DFT results

| compound | symmetry | case | theory | remark | substitutional energy [eV] |
|---|---|---|---|---|---|
| Hf2ZrTaS8 | P2/m | Hf-site Bi (Bi_Hf) (site 1 of 2), 1 out of 4 | rev-vdW-DF2 | doubtful: it includes the strain energy of another functional's geometry | 5.6 |
| La2FeSnO6 | R-3 | Y substituting for La, 1 in 6 | WC | not the ground state; doubtful: it includes the strain energy of another functional's geometry | 0.1 |
| AgInSe2 | R-3m | In-site Cu (Cu_In), 1 out of 7 | DFT (r2SCAN) | - | 2.0 |
| CaMgSn | P4/nmm | Sn-site Ge (Ge_Sn), 1 out of 8 | DFT (PBEsol) | - | 0.1 |
| Ti5Ge3 | P63/mcm | Pt substituting for Ti (8-fold site), 1 in 20 | SevenNet-0 (machine-learned potential) | - | 0.4 |
| D022 VAl3 | - | vanadium-site As (As_V), 1 out of 9 | SOGGA11 | - | 2.3 |
| CaPtZnAl2 | I4mm | Mg substituting for Zn, 1 in 9 | DFT (LDA) | doubtful: it includes the strain energy of another functional's geometry | 0.7 |
| AuAg2 | I4/mmm | Ag-site Pt (Pt_Ag), 1 out of 18 | DFT (r2SCAN) | doubtful | -0.1 |